Ru(0001)-(2×2) with 0.25 ML of O in hcp sites, I atom (in ISi; bonded to Si) of reacted SiI4 (split into ISi (on O and Ru) and 3 × I (on Ru)), coverage 0.99 per nm² by RPBE ΔSCF on r2SCAN+rVV10 geometries (remark: not checked against measurements; other products may be lower) → I 3d5/2 XPS chemical shift referenced to I bonded to Si in the free SiI4 molecule after addition of the adsorbate-free surface's work function -1.86 eV
Cl-covered Si(100)-p(2×1) with all dimers doubly occupied (one Cl per dimer Si), I atom (bonded to Si of the surface) of reacted HfI4 (split into ClHfI3 (with Cl from the slab, with no bond to the surface) and I (on Si)), coverage 0.85 per nm² by r2SCAN ΔSCF on r2SCAN+rVV10 geometries (remark: not checked against measurements; other products may be lower) → I 3d5/2 XPS chemical shift referenced to the I atom bonded to Hf in the free HfI4 molecule -1.28 eV, initial-state I 3d5/2 chemical shift referenced to Hf-bonded I in the free HfI4 molecule 0.27 eV, electronic relaxation part of the iodine 3d5/2 XPS shift, referenced to I attached to Hf in HfI4 vapour -1.55 eV
dried amorphous SiO2 surface with strained, exposed Si and a free OH density of 1.4 nm⁻², I atom (in HfI4; bonded to Hf, and to Si of the surface) of reacted HfI4 (inserted into a surface Si-O bond), coverage 0.69 per nm² by PBEsol ΔSCF on r2SCAN+rVV10 geometries (remark: not checked against measurements; one small patch, and a learned potential made the glass; the surface is metastable, as it has a lower form; other products may be lower) → I 3d5/2 XPS chemical shift referenced to the I atom bonded to Hf in the free HfI4 molecule -0.12 eV
bare NiSi (010) substrate (Pnma axes, b < a, c), I atom (bonded to Si, and to Si of the surface) of intact adsorbed SiH2I2, coverage 0.89 per nm² by PBEsol ΔSCF on r2SCAN+rVV10 geometries (remark: not checked against measurements; the thin slab distorts; the surface is metastable, as it has a lower form; partly dissociated, with a bond stretched by over 18%; at best metastable, as a reacted form is lower) → I 3d5/2 XPS chemical shift referenced to I bonded to Si in the free SiH2I2 molecule after addition of the adsorbate-free surface's work function -2.04 eV
amorphous Si3N4 (NH2: 4.3 nm⁻², NH: 4.3 nm⁻²), I atom (bonded to Si of the surface; accepting an H bond from N) of reacted HfI4 (split into HfI3 (on N) and I (on Si)), coverage 0.86 per nm² by PBEsol ΔSCF on r2SCAN+rVV10 geometries (remark: not checked against measurements; one small patch, and a learned potential made the glass; the surface is metastable, as it has a lower form; other products may be lower) → I 3d5/2 XPS chemical shift referenced to the I atom bonded to Hf in the free HfI4 molecule -2.69 eV
bare, unpassivated (110) RuAl, I atom (bonded to Si, and to 2 Ru and Al of the surface; one of 2 alike) of intact adsorbed SiI4, coverage 1.00 per nm² by r2SCAN ΔSCF on r2SCAN+rVV10 geometries (remark: not checked against measurements; at best metastable, as a reacted form is lower) → I 3d5/2 XPS chemical shift referenced to I bonded to Si in the free SiI4 molecule after addition of the adsorbate-free surface's work function -1.92 eV, I 3d5/2 BE shift, initial-state part (adsorbate-free surface WF added, reference: I bonded to Si in gas-phase SiI4) 0.79 eV, final-state contribution to the I 3d5/2 core-level shift relative to I bonded to Si in gas-phase SiI4, with the work function of the adsorbate-free surface added -2.71 eV
pristine (0001) facet of α-phase Al2O3, I atom (in HfI3; bonded to Hf, and to Al of the surface; one of 3 alike) of reacted HfI4 (split into HfI3 (on Al and O) and I (on Al)), coverage 0.73 per nm² by PBEsol ΔSCF on r2SCAN+rVV10 geometries (remark: not checked against measurements; other products may be lower) → I 3d5/2 XPS chemical shift referenced to the I atom bonded to Hf in the free HfI4 molecule -0.64 eV
adsorbate-free Ir (111) facet, I atom (in I2Ti; bonded to Ti, and to Ir of the surface; one of 2 alike) of reacted TiI4 (split into I2Ti (on Ir) and 2 × I (on Ir)), coverage 0.98 per nm² by RPBE ΔSCF on r2SCAN+rVV10 geometries (remark: not checked against measurements; other products may be lower) → core-level I 3d5/2 binding-energy shift (relative to I bonded to Ti in gaseous titanium tetraiodide, after adding the adsorbate-free surface's work function) -1.17 eV
bare CoSi2(111), ending in a Si-Co-Si trilayer, I atom (bonded to Si, and to Co of the surface) of intact adsorbed SiH2I2, coverage 0.91 per nm² by PBEsol ΔSCF on r2SCAN+rVV10 geometries (remark: not checked against measurements; at best metastable, as a reacted form is lower) → I 3d5/2 XPS chemical shift referenced to I bonded to Si in the free SiH2I2 molecule after addition of the adsorbate-free surface's work function -1.01 eV
bare, unpassivated (100) TiN, I atom (bonded to C, and to Ti of the surface) of intact adsorbed EtI, coverage 0.86 per nm² by RPBE ΔSCF on r2SCAN+rVV10 geometries (remark: not checked against measurements) → core-level I 3d5/2 binding-energy shift (relative to I bonded to C in gaseous EtI, after adding the adsorbate-free surface's work function) -3.00 eV
adsorbate-free (100) surface of Si0.5Ge0.5 with p(2×2)-ordered tilted dimers, I atom (bonded to Si of the surface) of reacted SiH2I2 (split into H2ISi (on Ge and Si) and I (on Si)), coverage 0.82 per nm² by r2SCAN ΔSCF on r2SCAN+rVV10 geometries (remark: not checked against measurements; one random arrangement of the alloy; other products may be lower) → I 3d5/2 XPS chemical shift referenced to the I atom bonded to Si in the free SiH2I2 molecule -2.09 eV, initial-state I 3d5/2 chemical shift referenced to Si-bonded I in the free SiH2I2 molecule -0.02 eV, electronic relaxation part of the iodine 3d5/2 XPS shift, referenced to I attached to Si in SiH2I2 vapour -2.07 eV
bare, unpassivated (110) NiAl, I atom (bonded to Si, and to Ni of the surface) of intact adsorbed SiI4, coverage 1.08 per nm² by RPBE ΔSCF on r2SCAN+rVV10 geometries (remark: not checked against measurements; at best metastable, as a reacted form is lower) → I 3d5/2 XPS chemical shift referenced to I bonded to Si in the free SiI4 molecule after addition of the adsorbate-free surface's work function -1.63 eV
hydroxyl-covered monoclinic HfO2(-111) with OH densities of 2.3 nm⁻² (terminal) and 2.3 nm⁻² (bridging), I atom (in HfI3; bonded to Hf, and to Hf of the surface; accepting 2 H bonds from O; one of 2 alike) of the adsorbed product of the step O-H* + HfI4 → O-HfI3* + HI, coverage 0.76 per nm² by HSE06 ΔSCF on r2SCAN+rVV10 geometries (remark: not checked against measurements; the product may have lower forms) → I 3d5/2 XPS chemical shift referenced to the I atom bonded to Hf in the free HfI4 molecule -2.23 eV
0.5 ML O(3-fold hollow)/Mo(110)-(2×1), I atom (bonded to Si) of intact adsorbed SiH2I2, coverage 0.89 per nm² by r2SCAN ΔSCF on r2SCAN+rVV10 geometries (remark: not checked against measurements; at best metastable, as a reacted form is lower) → I 3d5/2 XPS chemical shift referenced to I bonded to Si in the free SiH2I2 molecule after addition of the adsorbate-free surface's work function -1.02 eV, I 3d5/2 BE shift, initial-state part (adsorbate-free surface WF added, reference: I bonded to Si in gas-phase SiH2I2) 1.22 eV, final-state contribution to the I 3d5/2 core-level shift relative to I bonded to Si in gas-phase SiH2I2, with the work function of the adsorbate-free surface added -2.24 eV